With GW (G₀W₀@HSE06), we obtain for monoclinic ordered Bi<sub>2</sub>Si<sub>0.5</sub>Ge<sub>0.5</sub>O<sub>5</sub> (Cm, no. 8) a median optical transition energy E<sub>med</sub> of 8.688 eV.
With HSE06, we obtain for a (10-10)-oriented surface of hexagonal perovskite CsVCl<sub>3</sub> (12.4 Å film) (remark: not the ground state) a net spin moment of 0.60 μ_B/atom.
With r2SCAN, we obtain for rhombohedral ordered Sr<sub>1.75</sub>Ca<sub>0.25</sub>RuGa (R3m, no. 160) a D(E) averaged from about 0.4 eV below to about 0.4 eV above E<sub>F</sub> of 0.649 states/eV per atom and an alloy formation enthalpy from the R3m parent compounds Sr<sub>2</sub>RuGa and Ca<sub>2</sub>RuGa of 0.585 meV/atom.
Calculations on the (001) surface of Y2Al (Pnma) (18.7 Å film) with optB88-vdW yield a D(E) averaged from about 0.2 eV below to about 0.2 eV above E<sub>F</sub> of 1.028 states/eV per atom.
Calculations on neutral Bi<sub>Sn</sub> (site 1 of 2) in tetragonal Pd<sub>12</sub>Sn<sub>3</sub>Bi (P4/mmm, no. 123) (32-atom cell) with PBEsol yield a D(E) averaged from about 0.4 eV below to about 0.4 eV above E<sub>F</sub> of 0.366 states/eV per atom.
Calculations on a (100)-oriented surface of tetragonal SrBe<sub>2</sub>PAs (I4mm, no. 107) (7.4 Å film) with HSE03 (remark: doubtful: the cells may differ in a second way, such as a distortion that only some of them made, so their differences needn't come from the stated change) yield a CBM depth below vacuum of 3.46 eV.
Calculations on CoNiCuAl2 (P3m1) with r2SCAN yield a volume of 12.9 Å3/atom.
Calculations on rhombohedral SrRhZnIn (R3m, no. 160) with r2SCAN yield a cell parameter a of 4.406 Å, a lattice constant c of 17.38 Å, a D<sub>calc</sub> of 6.323 g/cc, a mean distance to the closest neighbouring atom of 2.799 Å and a closest atom–atom distance of 2.548 Å.
With r2SCAN, we obtain for neutral v<sub>Te</sub> in a sheet of InSiTe<sub>3</sub> (30-atom cell) (remark: doubtful: a label or description may not fit the structure that was computed) an avg. 1NN radial relaxation around the defect (+ outward, − inward) of -0.399 Å.
Calculations on a (11-20)-oriented surface of trigonal PbCd<sub>2</sub>STe<sub>2</sub> (P3m1, no. 156) (9.3 Å film) with HSE06 yield a CBM depth below vacuum of 3.04 eV.
With r2SCAN, we obtain for a (100)-oriented surface of orthorhombic Y<sub>2</sub>ScAu (Imm2, no. 44) (10.7 Å film) a mean distance to the closest neighbouring atom of 2.873 Å, a slab thickness between the outermost nuclei of 9.029 Å and a closest atom–atom distance of 2.653 Å.
Calculations on a 2D form of monoclinic SrMg<sub>2</sub>I<sub>6</sub> (C2/m, no. 12) (1 layer) with HSE06+D3 yield a computed E<sub>g</sub>^dir of 4.609 eV.
With PBEsol+DMFT, we obtain for Co3Ni (I4/mmm) a largest persistent d-electron local moment in the paramagnet of 0.841 Bohr magnetons, a largest equal-time local magnetic moment of any d shell of 1.631 Bohr magnetons and a mass enhancement m*/m of 2.308.
With HSE06+D3, we obtain for a 2D form of monoclinic PtSe<sub>2</sub>Br<sub>2</sub> (C2/m, no. 12) (1 layer) a valence band maximum below the vacuum level of 6.44 eV.
Calculations on a neutral W vacancy (12-fold site) in a sheet of WSTe (36-atom cell, from the pure elements) with r2SCAN yield a defect formation energy of 3.97 eV.
Calculations on a (11-20)-oriented surface of trigonal YInSnBr<sub>6</sub> (P312, no. 149) (14.8 Å film) with r2SCAN yield a CBM depth below vacuum of 3.08 eV.
Calculations on rhombohedral Sc<sub>4</sub>Ag<sub>2</sub>CuAl (R-3m, no. 166) with HSE06 yield a D(E) averaged from about 0.4 eV below to about 0.4 eV above E<sub>F</sub> of 0.563 states/eV per atom.
With MS-PBEl, we obtain for a 2D form of monoclinic TaSn<sub>2</sub>S<sub>4</sub>Se<sub>2</sub> (Cm, no. 8) (2 layers) (remark: doubtful) a work function of 5.31 eV.
Calculations on N substituting for O (next to 2 Bi and 1 In) in InBiO4 (P2/c) (1 in 16) with PBEsol+SOC yield a total spin moment per cell of 1.075 Bohr magnetons, a largest local magnetic moment (spin contribution) of 0.613 Bohr magnetons and a maximum magnitude of the site-projected orbital moment of 0.004 Bohr magnetons.
Calculations on a neutral C vacancy (site 3 of 5) in Si6C5Ge (Pm) (24-atom cell) with r2SCAN-L yield a D(E) averaged from about 0.4 eV below to about 0.4 eV above E<sub>F</sub> of 0.113 states/eV per atom.
Calculations on Ba4GaTaO8 (Cmmm) with LDA yield a computed maximum bandgap in the neighbourhood of the Fermi energy of 3.237 eV and a computed energy gap between occupied and unoccupied states of 3.237 eV.
Calculations on a (100)-oriented surface of tetragonal CsCdAs (P4/nmm, no. 129) (6.9 Å film) with r2SCAN yield a surface energy γ of 0.38 J/m^2.
Calculations on Li3UO4 (I4/mmm) with PBEsol yield a net spin moment of 0.12 μ_B/atom.
With HSE06, we obtain for Hg substituting for Cd in YbCdGe (P31m) (1 in 9) (remark: doubtful: it includes the strain energy of another functional's geometry) a substitution energy of 0.11 eV.